DFT results

r2SCAN predicts that Ni4O5 (#12) has an atomic volume of 9.6 A^3/atom.
r2SCAN predicts that MgNiBi2 (#63) has a crystal density of 8.89 g/cm3, an energy above the lowest-energy combination of other phases of 226 meV/atom, an energy of cohesion of 2.66 eV atom⁻¹ and an electronic density of states at the Fermi level N(E_F) of 0.43 per eV per atom.